Calculated properties

[HSE06 on r2SCAN geometries] SnO₂ (P42/mnm) with a substitutional phosphorus concentration of 1.1×10²¹ cm⁻³ (4.17% of the tin positions), neutral dopants arranged periodically, fixed undoped r2SCAN cell, without spin-orbit interaction (remark: not checked against measurements): valence band edge shift due to doping (lowest split component) = -0.314 eV, spectral weight in the lowest-energy level arising from valence band edge splitting = 9 %, ΔE on doping of the 2nd-lowest split VBM level = 0.108 eV, spectral weight of the second-lowest sublevel of the split valence band edge = 86 %
[TASK on r2SCAN geometries] Nb-doped In₂O₃ (Ia-3, 9.5×10²⁰ cm⁻³, 3.12% of In sites substituted), periodically repeated neutral dopants, site with 6 O neighbors and point symmetry 2, r2SCAN lattice constants of the pristine host, no SOC (remark: not checked against measurements; another form is close in energy, and other methods may prefer it; its carriers are neither clearly free nor bound): valence band edge shift due to doping (lowest split component) = -0.297 eV, spectral weight in the lowest-energy level arising from valence band edge splitting = 7 %, ΔE on doping of the 2nd-lowest split VBM level = -0.061 eV, spectral weight of the second-lowest sublevel of the split valence band edge = 82 %